Computed values

Compound; Case; Functional; Dipole moment [D]
gaseous SiH3Me; name: methylsilane; ωB97M-V without VV10//ωB97X-D3(BJ); 0.79